Calculated properties

Calculations on a surface Pt atom (bonded to 9 Pt, and to N of the adsorbate; 0.1 Å above the adsorbate-free surface's top heavy atom; one of 2 alike) beside the adsorbed product of the step Hf(NMe2)4 → Hf(NMe2)3* + NMe2* on clean Pt(111) (coverage = 0.94/nm2) with r2SCAN on r2SCAN+rVV10 geometries (remark: the program warned about the relaxation's electronic state; the product may have lower forms) yield a Bader charge of Pt (ground state) of 0.12 e, a Bader charge of Pt (with the core hole, counting its charge) of 0.14 e and a range of the initial-state Pt 4f7/2 shifts over the like atoms (highest less lowest) of 0.10 eV.